Crystal, Case, Method, Remark, Result
Ru(0001) (clean surface), "bis(cyclopentadienyl)cobalt adsorbed on a full inhibitor layer of butanethiol (bound by BuSH → C4H9S* + ½ H2; 5.7 per nm²), in-plane cell area 1.57 nm²", transition-state theory on optB88-vdW//r2SCAN+rVV10, not checked against measurements; with estimated vibrations, molecular desorption activation energy from the local Arrhenius slope at 250 °C 0.64 eV; log10(k_des/s⁻¹) for molecular desorption at 150 °C 8.8; log10(k_des/s⁻¹) for molecular desorption at 250 °C 10.3; log10(k_des/s⁻¹) for molecular desorption at 350 °C 11.3
non-crystalline HfO₂ with an areal fluorine density of 6.7 atoms nm⁻², "reaction Ru(dmbd)(CO)3 → Ru(dmbd)(CO)2* + CO (Ru(dmbd)(CO)3 = tricarbonyl(2,3-dimethylbutadiene)ruthenium), 1.19 nm² supercell, gas pressure 10 Pa", transition-state theory on ωB97M-V//r2SCAN+rVV10, r2SCAN+rVV10 missed its lab check on sticking probabilities; one patch of a glass that a learned potential made; the slab has a lower form, "log10 of the net rate per site in s⁻¹ at 150 °C, ignoring competing reactions -3.1; log10 of the net rate per site in s⁻¹ at 250 °C, ignoring competing reactions -2.9; log10 of the net rate per site in s⁻¹ at 350 °C, ignoring competing reactions -2.7; log10 of the net rate per site in s⁻¹ at 450 °C, ignoring competing reactions -2.5"
"bare Ru(0001) versus hydroxylated rutile SnO2(110), with 4.7 terminal OH and 4.7 bridging OH per nm²", "initial uptake of bis(ethylcyclopentadienyl)ruthenium with no inhibitor, P_prec = 10 Pa", transition-state theory on rev-vdW-DF2//r2SCAN+rVV10 (no better than guessing on published processes), "this method missed its lab check on sticking probabilities; first steps on ideal surfaces, not a film's selectivity; this approach missed its lab check on selectivity; uptake on Ru(0001) may be too high", log10 of the Ru(0001)/SnO₂ uptake rate ratio at 150 °C 18.3; log10 of the Ru(0001)/SnO₂ uptake rate ratio at 250 °C 15.6; log10 of the Ru(0001)/SnO₂ uptake rate ratio at 350 °C 13.7
Cu(111) (clean surface), "reaction Co(CO)3(NO) → Co(CO)2(NO)* + CO* at a full inhibitor layer of butanethiol (bound by BuSH → C4H9S* + ½ H2; 6.1 per nm²), 1.48 nm² supercell, gas pressure 10 Pa", transition-state theory on optB88-vdW//r2SCAN+rVV10, "not checked against measurements; from a constrained structure, not a true saddle; the final products' energy is unknown; the inhibitors move aside, over an unknown barrier; with estimated vibrations", "log10 of the net rate per site in s⁻¹ at 150 °C, ignoring competing reactions -42.6; log10 of the net rate per site in s⁻¹ at 250 °C, ignoring competing reactions -34.5; log10 of the net rate per site in s⁻¹ at 350 °C, ignoring competing reactions -29.0"
"hydroxylated hexagonal La2O3(0001), with 10.0 OH per nm²", "reaction [C4H9S]* + HfCl4 → Cl* + [C4H9S]HfCl3 at a full inhibitor layer of butanethiol (bound by BuSH + OH* → C4H9S* + H2O; 5.8 per nm²), 1.20 nm² cell", ωB97M-V//r2SCAN+rVV10, "not checked against measurements; a higher saddle may lie on the way; from a constrained structure, not a true saddle; other bonds change too; the slab has a lower form; the surface has many forms, and lower ones may exist", E_TS − E(separated reactants) 1.63 eV; energy barrier with respect to the adsorbed state 2.02 eV
a-SiO₂ with an OH site density of 4.1 sites/nm², "reaction O-H* + MoCl5 → O-MoCl4* + HCl at a full inhibitor layer of benzoic acid (bound by PhCOOH + OH* → C7H5O2* + H2O; 3.4 per nm²), less one molecule per cell,, in-plane cell area 1.45 nm²", r2SCAN+rVV10, one patch of a glass that a learned potential made; the slab has a lower form, net Bader charge of the reacting O atom at the TS -1.39 e; net Bader charge of the reacting H atom at the TS 0.47 e; net Bader charge of the reacting Mo atom at the TS 2.19 e; net Bader charge of the reacting Cl atom at the TS -0.40 e
pristine TiN(100), "reaction [C4H7O2]* + MoCl5 → Cl* + [C4H7O2]MoCl4* at a full inhibitor layer of butanoic acid (bound by nPrCOOH → C4H7O2* + ½ H2; 5.6 per nm²), in-plane cell area 1.78 nm²", rev-vdW-DF2//r2SCAN+rVV10, "not checked against measurements; from a constrained structure, not a true saddle; the adsorbed precursor is ionized, so this holds only at about one per cell", energy barrier with respect to the adsorbed state 3.83 eV
"amorphous MoO₃ slab with a surface OH density of 4.1 per nm², modeling the native oxide on molybdenum", "reaction O-H* + MoO2Cl2 → O-MoO2Cl* + HCl at a full inhibitor layer of ethanol (bound by EtOH + OH* → C2H5O* + H2O; 3.4 per nm²), 1.46 nm² supercell, gas pressure 10 Pa", transition-state theory on ωB97M-V//r2SCAN+rVV10, "not checked against measurements; from a constrained structure, not a true saddle; one patch of a glass that a learned potential made; with estimated vibrations", "log10 of the surface reaction rate constant relative to the adsorbed state, k in s⁻¹, T = 400 °C 4.8"
Mo(110) (clean surface), "reaction MoF6 → MoF5* + F* at a full inhibitor layer of pyridine (bound by pyridine → C5H4N* + ½ H2; 4.6 per nm²), 1.54 nm² supercell, gas pressure 10 Pa", transition-state theory on optB88-vdW//r2SCAN+rVV10, "not checked against measurements; each molecule is taken to wait as the bound ion; from a constrained structure, not a true saddle; the adsorbed precursor is ionized, so this holds only at about one per cell; the top may be a constrained point on the way into the layer; with estimated vibrations", "log10 of the surface reaction rate constant relative to the adsorbed state, k in s⁻¹, T = 400 °C 0.8"
W(110) (clean surface), "reaction Hf(NMe2)4 → C8H23HfN4* + H* (by C-H scission; Hf(NMe2)4 = tetrakis(dimethylamido)hafnium) at a full inhibitor layer of (dimethylamino)dimethyl(3,3,3-trifluoropropyl)silane (bound by SiMe2(C2H4CF3)(NMe2) → SiC6H13NF3* + CH3*; 1.3 per nm²), in-plane cell area 1.48 nm²", optB88-vdW//r2SCAN+rVV10, "not checked against measurements; an unconfirmed saddle; the inhibitors move aside, over an unknown barrier", "E_TS − E(separated reactants) -0.70 eV; energy barrier with respect to the adsorbed state 0.69 eV; shift of the transition-state energy by the inhibitor, inhibited less uninhibited surface, each at its best site 2.23 eV"
"Co native oxide surface model: wurtzite CoO(0001), 5.7 OH/nm², all bridging", "reaction HfCp(NMe2)3 → Hf(C5H5)(NMe2)2* + NMe2* (HfCp(NMe2)3 = (cyclopentadienyl)tris(dimethylamido)hafnium), 1.40 nm² supercell, gas pressure 10 Pa", transition-state theory on rev-vdW-DF2//r2SCAN+rVV10, this method missed its lab check on sticking probabilities; a lower path may exist; includes a rearrangement of the surface; this method nearly closes the oxide's gap; with estimated vibrations, "log10 of the surface reaction rate constant relative to the adsorbed state, k in s⁻¹, T = 250 °C 10.0"
distorted bare cubic TaN(100) surface, "reaction Ru(chd)(CO)3 → Ru(chd)(CO)2* + CO* (Ru(chd)(CO)3 = tricarbonyl(1,3-cyclohexadiene)ruthenium), in-plane cell area 1.54 nm²", RPBE//r2SCAN+rVV10, r2SCAN+rVV10 missed its lab check on barriers; a structure isn't fully relaxed; its electronic state is in doubt; the ideal slab's distortion is peculiar to this cell; the saddle may be that of another motion, energy barrier with respect to the adsorbed state 0.39 eV; E_TS − E(separated reactants) -0.02 eV